DFT (r2SCAN) run on Ta₂NbGe₂ (P4/mbm) finished: near-Fermi-level density of states (DOS, window half-width ≈ 0.2 eV) = 0.512 states/eV per atom, G_Hill = 94.22 GPa, Hill-averaged Young's modulus = 244.0 GPa, C11 = 292.1 GPa, C12 = 163.8 GPa, C13 = 146.3 GPa
r2SCAN+SOC run on Zr₃Ru (Immm) finished: near-Fermi-level density of states (DOS, window half-width ≈ 0.2 eV) = 0.923 states/eV per atom, avg. Fermi velocity v_F = 3.381 10⁵ m/s
hybrid DFT (HSE06) run on ZnAu₂Al (P4/mmm), fixed MgAu₂Al cell finished: near-Fermi-level density of states (DOS, window half-width ≈ 0.2 eV) = 0.210 states/eV per atom, avg. Fermi velocity v_F = 13.32 10⁵ m/s
r2SCAN-L run on Nb2Ga (I4/mmm) finished: near-Fermi-level density of states (DOS, window half-width ≈ 0.2 eV) = 0.993 states/eV per atom, avg. Fermi velocity v_F = 2.692 10⁵ m/s
hybrid DFT (HSE06) run on Sc2PBi (P63/mmc), +1.5% biaxial strain in the (11-20) plane finished: near-Fermi-level density of states (DOS, window half-width ≈ 0.2 eV) = 0.305 states/eV per atom, strain energy = 4.185 meV/atom, mean in-plane normal stress in the tension-positive convention = 1.931 GPa
HSEsol run on SnGe (Pmna) (remark: doubtful: the k-mesh, or the interpolation on it, may be too coarse) finished: near-Fermi-level density of states (DOS, window half-width ≈ 0.2 eV) = 0.033 states/eV per atom
DFT (PBEsol) run on YTiAl (P4/nmm), fixed YHfAl cell finished: near-Fermi-level density of states (DOS, window half-width ≈ 0.2 eV) = 1.428 states/eV per atom, ħω_p (directional average) = 2.454 eV, intraband plasma frequency ω_p (E ∥ ab) = 2.571 eV, Drude plasma energy ħω_p along the c axis = 2.203 eV, ⟨ρλ⟩ (orientational average) = 17.71 10⁻¹⁶ Ω m², ρ_0λ within the basal plane = 17.12 10⁻¹⁶ Ω m²
rev-vdW-DF2 run on Mg2Pt3As (R-3m) finished: near-Fermi-level density of states (DOS, window half-width ≈ 0.2 eV) = 0.324 states/eV per atom
hybrid DFT (HSE06) run on HfTaMg₂ (P4/mmm) finished: near-Fermi-level density of states (DOS, window half-width ≈ 0.2 eV) = 0.734 states/eV per atom, avg. Fermi velocity v_F = 3.914 10⁵ m/s
hybrid DFT (HSE06) run on trigonal BaSi₂ (P3̄m1), under uniaxial strain of -2.4% in the [112̄0] direction finished: near-Fermi-level density of states (DOS, window half-width ≈ 0.2 eV) = 0.224 states/eV per atom, avg. Fermi velocity v_F = 6.211 10⁵ m/s
r2SCAN+rVV10 run on MnCo2Sn (Fm-3m), +3% uniaxial strain along [110] finished: near-Fermi-level density of states (DOS, window half-width ≈ 0.2 eV) = 0.448 states/eV per atom, avg. Fermi velocity v_F = 4.732 10⁵ m/s, spin polarization near the Fermi level = 15.28 %, largest atomic spin magnetic moment = 3.464 Bohr magnetons, strain energy = 8.774 meV/atom, uniaxial stress (tension positive) = 7.215 GPa; vs lab value: unstrained MnCo2Sn (L2_1, Fm-3m): ordered moment = 3.6 μB (for Mn)
DFT (PBEsol) run on Ba2RuAlO6 (Fm-3m), +4.5% shear strain between [110] and [001] (remark: not the ground state) finished: near-Fermi-level density of states (DOS, window half-width ≈ 0.2 eV) = 0.252 states/eV per atom, spin polarization near the Fermi level = 41.09 %, largest atomic spin magnetic moment = 1.456 Bohr magnetons, strain energy = 9.487 meV/atom, shear stress = 5.586 GPa
DFT (PBEsol) run on Sn₄PbSi₃ (R3m), fixed Sn₄GeSi₃ cell finished: near-Fermi-level density of states (DOS, window half-width ≈ 0.2 eV) = 0.182 states/eV per atom
LDA (VWN) run on NbSi (Pnma) finished: near-Fermi-level density of states (DOS, window half-width ≈ 0.2 eV) = 0.574 states/eV per atom
hybrid DFT (HSE06) run on ScZrO (P4/nmm) finished: near-Fermi-level density of states (DOS, window half-width ≈ 0.2 eV) = 0.558 states/eV per atom, G_Hill = 71.19 GPa, Hill-averaged Young's modulus = 181.3 GPa, C11 = 270.2 GPa, C12 = 68.91 GPa, C13 = 94.30 GPa
DFT (r2SCAN) run on LaCuIn (P6₃/mmc) (remark: doubtful: it relaxed to a cell whose proportions differ from the given one's by over 8%) finished: near-Fermi-level density of states (DOS, window half-width ≈ 0.2 eV) = 0.933 states/eV per atom, G_Hill = 22.90 GPa, Hill-averaged Young's modulus = 60.81 GPa, C11 = 114.7 GPa, C12 = 59.99 GPa, C13 = 45.62 GPa
MGGAC run on Cu3PSe4 (P-43m), +1% biaxial strain in the (001) plane finished: near-Fermi-level density of states (DOS, window half-width ≈ 0.2 eV) = 0.275 states/eV per atom
PBEsol+D3 run on CaCuP (P6₃/mmc) finished: near-Fermi-level density of states (DOS, window half-width ≈ 0.2 eV) = 0.150 states/eV per atom
vdW-DF-cx run on TaMo₃Au₂ (Amm2) finished: near-Fermi-level density of states (DOS, window half-width ≈ 0.2 eV) = 0.738 states/eV per atom
AM05 run on SrCuZn₂In (Imm2), fixed SrAgZn₂In cell finished: near-Fermi-level density of states (DOS, window half-width ≈ 0.2 eV) = 0.546 states/eV per atom
DFT (r2SCAN) run on MoGaB4 (P6/mmm) finished: near-Fermi-level density of states (DOS, window half-width ≈ 0.2 eV) = 0.352 states/eV per atom, ħω_p (directional average) = 5.890 eV, intraband plasma frequency ω_p (E ∥ ab) = 5.875 eV, Drude plasma energy ħω_p along the c axis = 5.921 eV, ⟨ρλ⟩ (orientational average) = 9.183 10⁻¹⁶ Ω m², ρ_0λ within the basal plane = 9.303 10⁻¹⁶ Ω m²
MS2 run on InAl₂AsBi₂ (P3m1), fixed InAl₂AsSb₂ cell finished: near-Fermi-level density of states (DOS, window half-width ≈ 0.2 eV) = 0.055 states/eV per atom
vdW-DF3-opt1 run on Zr₃SiSe (Cmcm), +2.4% biaxial strain parallel to (001), zero out-of-plane strain finished: near-Fermi-level density of states (DOS, window half-width ≈ 0.2 eV) = 0.678 states/eV per atom, strain energy = 17.23 meV/atom, mean in-plane normal stress in the tension-positive convention = 5.280 GPa
r2SCAN+rVV10 run on Ni4HgSb (C2/m) finished: near-Fermi-level density of states (DOS, window half-width ≈ 0.2 eV) = 0.666 states/eV per atom
MS2 run on Re₃Ru₅ (P6̄m2) finished: near-Fermi-level density of states (DOS, window half-width ≈ 0.2 eV) = 0.705 states/eV per atom
rSCAN run on HfNbC₂ (R3̄m), (112̄0) in-plane biaxial strain of +3% (remark: doubtful: the average over energy may be far from the value at the Fermi level itself, and can even change the other way) finished: near-Fermi-level density of states (DOS, window half-width ≈ 0.2 eV) = 0.329 states/eV per atom
DFT-LDA run on NbIr₃ (Pm3̄m), under uniaxial strain of +3% in the [110] direction finished: near-Fermi-level density of states (DOS, window half-width ≈ 0.2 eV) = 0.419 states/eV per atom, avg. Fermi velocity v_F = 6.039 10⁵ m/s, strain energy = 22.19 meV/atom, uniaxial stress (tension positive) = 15.44 GPa
r2SCAN+D3(BJ) run on Pt₆AgSb (Fm3̄m) finished: near-Fermi-level density of states (DOS, window half-width ≈ 0.2 eV) = 0.678 states/eV per atom
r2SCAN+SOC run on MgGa2Ge2 (I4/mmm) finished: near-Fermi-level density of states (DOS, window half-width ≈ 0.2 eV) = 0.319 states/eV per atom
SCAN+rVV10 run on Ag (Fm-3m) finished: near-Fermi-level density of states (DOS, window half-width ≈ 0.2 eV) = 0.258 states/eV per atom, avg. Fermi velocity v_F = 14.65 10⁵ m/s, ħω_p (directional average) = 9.293 eV, ⟨ρλ⟩ (orientational average) = 8.499 10⁻¹⁶ Ω m²; vs lab value: plasma energy = 9.1 eV (Drude, interband term separate)
DFT-LDA run on Au₇Cu (Fm3̄m) finished: near-Fermi-level density of states (DOS, window half-width ≈ 0.2 eV) = 0.300 states/eV per atom
hybrid DFT (HSE06) run on PtAgCu2 (Fm-3m) finished: near-Fermi-level density of states (DOS, window half-width ≈ 0.2 eV) = 0.201 states/eV per atom, avg. Fermi velocity v_F = 11.05 10⁵ m/s